Simulation summary

Q: What does MACE-MPA-0 (machine-learned potential) give for YAlGeO5 (space group Pbam) (strained +1.12% in shear between [100] and [001])?
A: The strain energy is 0.435 meV/atom and the shear stress τ is 1.131 GPa.

Q: What does PET-OMat-S (machine-learned potential) give for ordered Cs0.25Rb0.75Na0.5Li0.5Te (space group Fmm2)?
A: The Voigt–Reuss–Hill shear modulus is 8.41 GPa, the aggregate Young's modulus Y (VRH) is 21.48 GPa, the Poisson's ratio from the Hill-averaged bulk and shear moduli is 0.277, the longitudinal wave velocity of the polycrystalline aggregate is 2.746 km/s, the aggregate shear-wave velocity V_S is 1.525 km/s and the Debye temperature Θ_D from the average sound velocity is 152.2 K.

Task: estimate the GLLB-SC result for ordered Hg0.5Mg0.25Zn0.25Se (space group Ama2).
Answer: directional harmonic mean hole mass ⟨1/m_h*⟩⁻¹ 0.160 m₀

Q: What does GAM give for ordered Mg0.125Cd0.5Zn0.375S (space group P3m1) ([0001] axis strained uniaxially by +1.6%)?
A: The directional harmonic mean hole mass ⟨1/m_h*⟩⁻¹ is 0.617 m₀.

Task: estimate the r2SCAN+D3(BJ) result for silicon tetrachloride (space group I-43m) (under 1 GPa pressure).
Answer: computed minimum vertical band gap 6.386 eV

Q: What does hybrid DFT (HSE06) give for Ti8Cr (space group I4/mmm)?
A: The enthalpy of formation is 0.26 eV atom⁻¹.

Q: What does DFT (r2SCAN) give for Mn5PdCo6 (space group Cmmm) (remark: doubtful: the average over energy may be far from the value at the Fermi level itself, and can even change the other way)?
A: The average DOS within approximately ±0.4 eV of the Fermi level is 0.951 states/eV per atom.

Q: What does DFT (LDA) give for YNiIn (space group P6_3/mmc)?
A: The average DOS within approximately ±0.2 eV of the Fermi level is 0.685 states/eV per atom.